At the HSE03 level, tetragonal Sr₄Ca₄Si₃Ge (I4mm) (remark: doubtful: it includes the strain energy of another functional's geometry) shows an enthalpy of mixing ΔH_mix from the P4/nmm end members SrCaGe and SrCaSi of 0.029 meV per atom.
According to HSE06, Sr2Ca2SiGe (Imma) (remark: doubtful: it includes the strain energy of another functional's geometry) has an enthalpy of mixing ΔH_mix from the P4/nmm end members SrCaGe and SrCaSi of 0.030 meV per atom.